- Sr2InSbO6 (No. 12), F-for-O substitution (F_O) (3-fold site), 1 out of 18: r2SCAN+D4 (remark: doubtful: it includes the strain energy of another functional's geometry) substitution energy 0.2 eV
- Zr2RuZn (No. 123), Pt-for-Ru substitution (Pt_Ru), 1 out of 8: r²SCAN substitution energy -0.4 eV
- 2H-SnS2, Bi-for-Sn substitution (Bi_Sn), 1 out of 9: HSE06+D3(BJ) (remark: doubtful: it includes the strain energy of another functional's geometry) substitution energy 1.8 eV
- Nb4AlC2P (No. 187), Ge-for-Al substitution (Ge_Al), 1 out of 4: r²SCAN substitution energy 0.1 eV
- CaCu3 (No. 166), Hf-for-Ca substitution (Hf_Ca), 1 out of 8: GGA-PBEsol substitution energy 1.0 eV
- Hf3Rh2In3 (No. 157), Zn-for-In substitution (Zn_In), 1 out of 18: HSE substitution energy 0.3 eV
- Cs2TlTiBr6 (No. 139), Se-for-Br substitution (Se_Br), 1 out of 18: MACE-MPA-0 (machine-learned potential) substitution energy 0.9 eV
- TaPd9Ga2 (P4/mmm), Al substituting for Ga, 1 in 8: HSE (remark: doubtful: it includes the strain energy of another functional's geometry) substitution energy -0.6 eV